DFT results

Q: What does PBEsol on HSE06 geometries give for Sr on Hf's site next to Zr on Hf's site in monoclinic HfO2 (P21/c) (charge -1, spin 1/2, about C1 symmetry, nucleus: Hf with 7 O at 2.04 to 2.21 Å, 3.09 Å from the atom with the most spin)?
A: The integrated spin magnetization in the atom's Voronoi volume is -0.003 electrons.